Calculated properties

Q: What does LAK + Boltzmann transport with a constant relaxation time give for PdAl2 (Fm-3m) (r2SCAN structure) (remark: the same calculation in r2SCAN missed its lab check on Hall coefficients for a constant mean free path)?
A: The ordinary Hall coefficient for ω_cτ ≪ 1 at 295 K (R_H < 0 for electrons) is 0.707 ×10⁻¹⁰ m³/C.

Q: What does r2SCAN-D4//ωB97X-D3(BJ) give for Mo(O)HCl → MoOCl + H (gas phase) (remark: not checked against measurements)?
A: The 0 K bond dissociation energy is 2.88 eV.

Task: estimate the r2SCAN+rVV10 result for Al0.67Sc0.33N:Mg,O (layered hexagonal, planarity enforced, Mg = 2.08% of cations, O = 2.08% of anions) (stress-free, one quasi-random Al31Sc16MgN47O cell) (remark: not checked against measurements).
Answer: lattice parameter a 3.432 Å and c lattice parameter 4.285 Å

Task: estimate the PBE0-D3(BJ)//ωB97X-D3(BJ) result for gaseous BHF (name: fluorohydridoboron).
Answer: IE_ad 8.10 eV